| compound | space group | method | result |
|---|---|---|---|
| V4CN | No. 12 | r²SCAN | distance between the nearest vanadium and nitrogen atoms 2.00 Å; distance between the nearest vanadium and carbon atoms 2.01 Å |
| CuNpO2(TeO3)2 | P-1 | r²SCAN+rVV10 | distance between the nearest tellurium and oxygen atoms 1.88 Å; distance between the nearest neptunium and oxygen atoms 1.89 Å; distance between the nearest copper and oxygen atoms 1.92 Å |
| Rb2LiAlBr6 | No. 164 | r²SCAN+rVV10 | distance between the nearest aluminum and bromine atoms 2.51 Å; distance between the nearest lithium and bromine atoms 2.65 Å; distance between the nearest rubidium and bromine atoms 3.65 Å |
| NH4SbCl6 | No. 15 | r²SCAN+rVV10 | distance between the nearest nitrogen and hydrogen atoms 1.02 Å; distance between the nearest antimony and chlorine atoms 2.38 Å; distance between the nearest hydrogen and chlorine atoms 2.39 Å |
| Co2Al3Si | No. 227 | r²SCAN | distance between the nearest cobalt and silicon atoms 2.35 Å; distance between the nearest cobalt and aluminum atoms 2.43 Å |
| Mg2RuIr5B2 | P4/mbm | r²SCAN | distance between the nearest iridium and boron atoms 2.14 Å; distance between the nearest ruthenium and iridium atoms 2.65 Å; distance between the nearest magnesium and boron atoms 2.70 Å |
| Au8Zn2Sn | No. 12 | r²SCAN | distance between the nearest gold and zinc atoms 2.66 Å; distance between the nearest gold and tin atoms 2.80 Å |
| Cs2SrCd2S4 | C2/m | r²SCAN+rVV10 | distance between the nearest cadmium and sulfur atoms 2.47 Å; distance between the nearest strontium and sulfur atoms 2.97 Å; distance between the nearest cesium and sulfur atoms 3.58 Å |
| Zr6FeCo5 | No. 65 | r²SCAN | distance between the nearest zirconium and iron atoms 2.76 Å; distance between the nearest zirconium and cobalt atoms 2.77 Å |
| MgZn2Br6·6H2O | No. 71 | r²SCAN+rVV10 | distance between the nearest oxygen and hydrogen atoms 0.97 Å; distance between the nearest magnesium and oxygen atoms 2.05 Å; distance between the nearest hydrogen and bromine atoms 2.37 Å; distance between the nearest zinc and bromine atoms 2.39 Å |
| La3GeSe2 | No. 71 | r²SCAN+rVV10 | distance between the nearest lanthanum and germanium atoms 3.03 Å; distance between the nearest lanthanum and selenium atoms 3.07 Å |
| RbFe2I8 | C2/m | r²SCAN+U+rVV10 | distance between the nearest iron and iodine atoms 2.54 Å; distance between the nearest rubidium and iodine atoms 3.62 Å |